Computed values

When Zr6FeAu2 in P-62m is calculated with r²SCAN, the magnetic moment on the iron atom is 0.89 Bohr magnetons.

When gadolinium uranium oxide (Gd₄U₂O₁₁) in C2, no. 5 is calculated with r2SCAN+U, the magnetic moment on the uranium atom is 0.90 Bohr magnetons.

When FeNi₆Ga intermetallic in P4/mmm, no. 123 is calculated with r²SCAN, the magnetic moment on the iron atom is 3.20 Bohr magnetons and the magnetic moment on the gallium atom is -0.03 Bohr magnetons.

When TaCo₄Zn intermetallic in F-43m, no. 216 is calculated with r²SCAN, the magnetic moment on the tantalum atom is -0.43 Bohr magnetons, the magnetic moment on the cobalt atom is 1.55 Bohr magnetons and the magnetic moment on the zinc atom is -0.03 Bohr magnetons.

When V₃Co₃Ga₂ intermetallic in Pn-3m, no. 224 is calculated with r²SCAN, the magnetic moment on the cobalt atom is 1.04 Bohr magnetons.

When L12 Co₃Nb in Pm-3m, no. 221 is calculated with r²SCAN, the magnetic moment on the niobium atom is -0.35 Bohr magnetons and the magnetic moment on the cobalt atom is 0.85 Bohr magnetons.

When FePd₇ intermetallic in I4/mmm, no. 139 is calculated with r²SCAN, the magnetic moment on the iron atom is 3.58 Bohr magnetons.

When WFe₂Ni₆ intermetallic in C2/m, no. 12 is calculated with r²SCAN, the magnetic moment on the tungsten atom is -0.42 Bohr magnetons and the magnetic moment on the iron atom is 2.77 Bohr magnetons.